polar o-Hf₀.₅Zr₀.₅O₂ with 6.25% of the cations replaced by Ga and 1.56% of the O sites left vacant as compensation (coherently strained (001) film, +1% biaxial, disorder represented by one Hf₁₅Zr₁₅Ga₂O₆₃ quasirandom cell, single ferroelectric domain, 1-axis long, 3-axis parallel to the fluorite-referenced polarization) was studied in DFT (PBEsol) (remark: not checked against measurements), where its clamped-film piezoelectric coefficient d33,f along the film normal equals -4.18 pm/V.

aqueous [Ni(C5HF6O2)(H2O)4]⁺ (octahedral, triplet, ligand bound by 2 carbonyl O; ligand, in any protonation state: hexafluoroacetylacetonate) was studied in B3LYP-D4/C-PCM with 12 explicit outer waters, where its mean bond length from Ni to the ligand's carbonyl O equals 2.069 Å, its d_avg(Ni–OH₂) equals 2.090 angstrom, its number of hydrogen bonds donated to outer-sphere water molecules equals 8 and its no. of H-bonds accepted from outer H₂O equals 5.

Within HSE06-D3(BJ)//r²SCAN+rVV10, MoCl5 adsorbed on a full inhibitor layer of aniline (bound by aniline → C6H6N* + H*; 1.4 per nm²) on dried amorphous SiO₂ with 1.4 × 10¹⁴ free OH/cm² and strained, exposed surface Si (simulation cell cross-section 1.45 nm²) (remark: not checked against measurements; one patch of a glass that a learned potential made; the slab has a lower form) is found to have a non-dissociative adsorption energy (negative if bound) of -1.09 eV.

LuNiPb [P-62m] (r2SCAN structure) was studied in DFT (PBEsol), where its ballistic conductance per unit area across the (0001) plane equals 0.514 ×10¹⁵ S/m², its ballistic conductance per unit area across the (10-10) plane equals 0.191 ×10¹⁵ S/m², its ballistic conductance per unit area across the (11-20) plane equals 0.187 ×10¹⁵ S/m² and its ballistic conductance per unit area across the (10-11) plane equals 0.465 ×10¹⁵ S/m².

Within a collision-limit estimate on r²SCAN-D4//PBE0-D3(BJ) with Lindemann falloff, the gas-phase reaction WO2Cl → WO2 + Cl (remark: not checked against measurements) is found to have a log10 of the upper-bound rate coefficient in s⁻¹ (300 °C, 100 Pa N₂ buffer gas) of -30.3.

cyclo[CH(SiH₃)CHCHCHCH]/CoSi₂(111) adsorption system (Si-terminated surface) was studied in rev-vdW-DF2, where its shortest C–Si bond length between adsorbate and surface equals 2.03 angstrom, its Si-H bond length of the adsorbed species equals 1.49 angstrom, its Si-C bond length of the adsorbed species equals 1.90 angstrom and its max. C-C bond length (adsorbate) equals 1.54 angstrom.

Vacancy-mediated Al diffusion in zirconium nitride [Fm-3m, #225] (substitutional on the Zr site, paired with a Zr vacancy, chemical potentials limited by the elemental phases or spontaneous vacancy formation, competing compounds neglected) was studied in PBEsol on r²SCAN geometries (remark: the same calculation in r2SCAN missed its lab check; diffusion in real samples may be far faster), where its diffusion activation energy at the equilibrium vacancy concentration under Zr-rich conditions equals 6.88 eV and its diffusion activation energy at the equilibrium vacancy concentration under N-rich conditions equals 3.90 eV.

Within B2GP-PLYP-D3(BJ)//ωB97X-D3(BJ), the gas-phase dissociative ionization e⁻ + GeMe2 → GeMe⁺ + CH3 + 2 e⁻ (remark: not checked against measurements; a structure keeps a stray imaginary mode) is found to have a thermochemical threshold at 0 K of 9.64 eV.

the gas-phase dissociative ionization e⁻ + SnHMe → SnMe⁺ + H + 2 e⁻ was studied in PBE0-D3(BJ)//ωB97X-D3(BJ) (remark: not checked against measurements), where its thermochemical threshold at 0 K equals 9.27 eV.

GaN in the layered hexagonal phase, with the layers constrained to be flat (in-plane cell vectors of the wurtzite phase's (0001) plane scaled by 0% biaxial strain) was studied in RPA@r²SCAN on r²SCAN+rVV10 geometries (remark: not checked against measurements), where its relative energy with respect to the wurtzite film equals 597.7 meV per formula unit.

The V_Al defect in θ-alumina (charge -2, spin 1/2, on the Al site with 4 O at a mean 1.77 Å, about Cs symmetry, nucleus: Al with 6 O at 1.85 to 2.02 Å, 1.9 Å from the atom with the most spin, mean of 2 alike) was studied in PBEsol on HSE06 geometries, where its ²⁷Al quadrupolar coupling constant equals 3.63 MHz and its local spin population from Voronoi analysis equals -0.004 electrons.

Within RPBE + dilute-defect thermodynamics with r²SCAN vibrations, the Al_Li defect in Al₃Li [Pm-3m, #221] (remark: not checked against measurements) is found to have a log₁₀ of the thermal-equilibrium defect concentration per lattice site at 400 °C at exact stoichiometry of -2.1, a log10 of the equilibrium defect site fraction (per lattice site) at 400 °C, 0.2 at.% Al excess of -2.0 and a log10 of the equilibrium defect site fraction (per lattice site) at 400 °C, 0.2 at.% Li excess of -2.1.